First-principles data

FeCo3 [P21/m] was studied in DFT-r2SCAN, where its average QTAIM charge of Fe equals 0.20 e and its average QTAIM charge of Co equals -0.07 e.
Within DFT-r2SCAN, Ba2Mg15Ag2 [R-3m] is found to have an average QTAIM charge of Ba of 1.07 e and an average QTAIM charge of Ag of -1.48 e.
Sc<sub>4</sub>RhIn<sub>3</sub> [P4/mmm] was studied in DFT-r2SCAN, where its average QTAIM charge of Sc equals 1.37 e, its average QTAIM charge of Rh equals -1.85 e and its average QTAIM charge of In equals -1.20 e.
ordered TaIrSn<sub>0.5</sub>Si<sub>0.5</sub> [Pm] was studied in DFT-r2SCAN, where its average QTAIM charge of Ta equals 1.57 e, its average QTAIM charge of Ir equals -1.90 e, its average QTAIM charge of Sn equals 0.35 e and its average QTAIM charge of Si equals 0.31 e.
In<sub>2</sub>SiF<sub>6</sub> [P6<sub>3</sub>mc] was studied in DFT-r2SCAN, where its average QTAIM charge of In equals 0.97 e, its average QTAIM charge of Si equals 3.41 e and its average QTAIM charge of F equals -0.89 e.
Within DFT-r2SCAN, Ba6Pt2AgAu [R3] is found to have an average QTAIM charge of Ba of 1.08 e, an average QTAIM charge of Pt of -1.78 e, an average QTAIM charge of Ag of -1.37 e and an average QTAIM charge of Au of -1.52 e.
Within DFT-r2SCAN, Cu<sub>3</sub>Ge [Imm2] is found to have an average QTAIM charge of Cu of 0.02 e and an average QTAIM charge of Ge of -0.06 e.
Within DFT-r2SCAN, Nb<sub>4</sub>Rh [Fmmm] is found to have an average QTAIM charge of Nb of 0.23 e and an average QTAIM charge of Rh of -0.90 e.
Within r²SCAN+rVV10, C34H26 [P-1] is found to have an average QTAIM charge of C of -0.04 e and an average QTAIM charge of H of 0.05 e.
Within r²SCAN+rVV10, Pb<sub>5</sub>MnS<sub>6</sub> [C2/m] is found to have an average QTAIM charge of Pb of 1.04 e, an average QTAIM charge of Mn of 1.28 e and an average QTAIM charge of S of -1.08 e.
SrRhCuAs<sub>2</sub> [I-4m2] was studied in DFT-r2SCAN, where its average QTAIM charge of Sr equals 1.43 e, its average QTAIM charge of Rh equals -0.40 e, its average QTAIM charge of Cu equals 0.18 e and its average QTAIM charge of As equals -0.60 e.
Within r²SCAN+rVV10, Rb<sub>3</sub>CmAt<sub>6</sub> [C2] is found to have an average QTAIM charge of Rb of 0.81 e, an average Bader charge of Cm of 1.73 e and an average QTAIM charge of At of -0.69 e.
Within DFT-r2SCAN, K<sub>2</sub>Ta<sub>4</sub>O<sub>11</sub> [R-3c] is found to have an average QTAIM charge of K of 0.86 e, an average QTAIM charge of Ta of 3.05 e and an average QTAIM charge of O of -1.27 e.
Sc<sub>3</sub>TiSn<sub>2</sub>C<sub>2</sub> [P3m1] was studied in DFT-r2SCAN, where its average QTAIM charge of Sc equals 1.62 e, its average QTAIM charge of Ti equals 1.55 e, its average QTAIM charge of Sn equals -1.01 e and its average QTAIM charge of C equals -2.19 e.
Within DFT-r2SCAN, Cu<sub>3</sub>Sn<sub>4</sub> [C2/m] is found to have an average QTAIM charge of Cu of -0.21 e and an average QTAIM charge of Sn of 0.16 e.
Within DFT-r2SCAN, CaZn<sub>5</sub> [Pnma] is found to have an average QTAIM charge of Ca of 1.39 e and an average QTAIM charge of Zn of -0.28 e.
Within DFT-r2SCAN, La<sub>2</sub>Co<sub>2</sub>In<sub>2</sub>C [C2/m] is found to have an average QTAIM charge of La of 1.50 e, an average QTAIM charge of Co of -0.48 e, an average QTAIM charge of In of -0.40 e and an average QTAIM charge of C of -1.24 e.
Within r²SCAN+U, MnIn2VCl6 [P-1] is found to have an average QTAIM charge of Mn of 1.49 e, an average QTAIM charge of In of 0.84 e, an average QTAIM charge of V of 1.46 e and an average QTAIM charge of Cl of -0.77 e.
Ca<sub>2</sub>Mg<sub>6</sub>In<sub>3</sub> [P-62m] was studied in DFT-r2SCAN, where its average QTAIM charge of Ca equals 1.39 e, its average QTAIM charge of Mg equals 0.99 e and its average QTAIM charge of In equals -2.75 e.
Hf<sub>3</sub>PtAu<sub>2</sub>Zn<sub>3</sub> [P-62m] was studied in DFT-r2SCAN, where its average QTAIM charge of Hf equals 1.80 e, its average QTAIM charge of Pt equals -1.65 e, its average QTAIM charge of Au equals -1.97 e and its average QTAIM charge of Zn equals 0.06 e.
Within DFT-r2SCAN, LiWSbO<sub>6</sub> [Pbcn] is found to have an average QTAIM charge of Li of 0.92 e, an average QTAIM charge of W of 3.03 e, an average QTAIM charge of Sb of 3.11 e and an average QTAIM charge of O of -1.18 e.
TiP<sub>4</sub>O<sub>12</sub> [C2/c] was studied in DFT-r2SCAN, where its average QTAIM charge of Ti equals 2.48 e, its average QTAIM charge of P equals 3.87 e and its average QTAIM charge of O equals -1.50 e.
Within DFT-r2SCAN, K<sub>4</sub>RuO<sub>4</sub> [I4/m] is found to have an average QTAIM charge of K of 0.82 e, an average QTAIM charge of Ru of 1.38 e and an average QTAIM charge of O of -1.16 e.
Within DFT-r2SCAN, BaAgScSe<sub>2</sub>S [Cmcm] is found to have an average QTAIM charge of Ag of 0.21 e, an average QTAIM charge of Ba of 1.47 e, an average QTAIM charge of Sc of 1.84 e, an average QTAIM charge of Se of -1.17 e and an average QTAIM charge of S of -1.18 e.
Within r²SCAN+rVV10, C<sub>6</sub>H<sub>5</sub>ClN<sub>4</sub> [P2<sub>1</sub>/c] is found to have an average QTAIM charge of C of 0.64 e, an average QTAIM charge of H of 0.09 e, an average QTAIM charge of N of -1.04 e and an average QTAIM charge of Cl of -0.12 e.
Within DFT-r2SCAN, SrNi<sub>2</sub>Ir<sub>3</sub> [P6/mmm] is found to have an average QTAIM charge of Sr of 1.40 e, an average QTAIM charge of Ni of 0.11 e and an average QTAIM charge of Ir of -0.54 e.
Within DFT-r2SCAN, ZrTi3As4 [P3m1] is found to have an average QTAIM charge of Zr of 1.62 e, an average QTAIM charge of Ti of 1.46 e and an average QTAIM charge of As of -1.50 e.
Ag<sub>6</sub>CdF<sub>12</sub> [R-3] was studied in DFT-r2SCAN, where its average QTAIM charge of Ag equals 1.13 e, its average QTAIM charge of Cd equals 1.52 e and its average QTAIM charge of F equals -0.69 e.
CuPaSn<sub>2</sub>S<sub>5</sub> [Cmc2<sub>1</sub>] was studied in r²SCAN+rVV10, where its average QTAIM charge of Cu equals 0.52 e, its average QTAIM charge of Pa equals 2.27 e, its average QTAIM charge of Sn equals 1.07 e and its average QTAIM charge of S equals -0.99 e.
Within DFT-r2SCAN, MgFeSn<sub>4</sub> [I4/mcm] is found to have an average QTAIM charge of Mg of 1.56 e, an average QTAIM charge of Fe of -0.25 e and an average QTAIM charge of Sn of -0.33 e.
Within DFT-r2SCAN, Y<sub>4</sub>Pd<sub>2</sub>Zn<sub>5</sub> [P2/m] is found to have an average QTAIM charge of Y of 1.60 e, an average QTAIM charge of Pd of -1.39 e and an average QTAIM charge of Zn of -0.72 e.
CuGaTe<sub>4</sub>Cl<sub>4</sub> [P2<sub>1</sub>/c] was studied in r²SCAN+rVV10, where its average QTAIM charge of Cu equals 0.29 e, its average QTAIM charge of Ga equals 1.64 e, its average QTAIM charge of Te equals 0.12 e and its average QTAIM charge of Cl equals -0.61 e.